The reaction [C2H3O2]* + Hf(NO3)4 → NO3* + [C2H3O2]Hf(NO3)3* at a full inhibitor layer of acetic acid (bound by AcOH → C2H3O2* + ½ H2; 6.7 per nm²), less one molecule per cell, on clean Cu(111) surface (1.48 nm² slab cell, gas phase at 10 Pa) was studied in transition-state theory on r²SCAN+rVV10 (remark: not checked against measurements; from a constrained structure, not a true saddle; the product can fall back, so it assumes a further step that takes 1 s; the top may be a constrained point on the way into the layer; with estimated vibrations), where its common logarithm of the net per-site reaction rate in s⁻¹ at 150 °C, competition from other reactions ignored equals 3.3, its common logarithm of the net per-site reaction rate in s⁻¹ at 250 °C, competition from other reactions ignored equals 0.0 and its common logarithm of the net per-site reaction rate in s⁻¹ at 350 °C, competition from other reactions ignored equals -2.2.